## TiCo2In (Fm-3m, #225)
MACE-MPA-0 (machine-learned potential) results
minimum optical phonon frequency ω_min at the Γ point (imaginary modes negative): 196.7 cm-1

## silylpotassium (KSiH3) (P2_1/m, #11)
PET-OMAD-S (machine-learned potential) results
Hill-averaged shear modulus G_H: 9.44 GPa
Hill-averaged Young's modulus: 22.68 GPa
Voigt-Reuss-Hill Poisson ratio ν_VRH: 0.202
longitudinal sound velocity v_l (polycrystalline): 4.036 km/s
aggregate shear-wave velocity V_S: 2.466 km/s
Debye temperature from elastic constants: 328.5 K